First-principles data

Within r2SCAN on r2SCAN+rVV10 geometries, a surface Co atom (bonded to 7 Si, and to C of the adsorbate; 0.3 Å below the adsorbate-free surface's top heavy atom) beside reacted COS (split into CO (on Co) and S (on Co and Si)) on bare CoSi2(111), ending in a Si-Co-Si trilayer (coverage 0.91 per nm²) (remark: other products may be lower) is found to have a Bader atomic charge q(Co) in the electronic ground state of -0.58 e and a Bader charge on core-ionised Co, counting the hole's positive charge of -0.42 e.